DFT results

With r2SCAN, we obtain for a pair of Mn atoms, each substituting for Ru, in ruthenium in P6₃/mmc (96-site supercell, 5.05 Å apart, on lattice sites 5.06 Å apart, sharing 1 host neighbour, antiparallel moments) a change in the relaxation volume on pairing of 0.0 Å³, a largest displacement of a host atom of 0.01 Å, a Bader charge of Mn of 0.69 e, a shortest Mn-Ru distance of 2.64 Å and a displacement of Mn off the lattice site of 0.00 Å.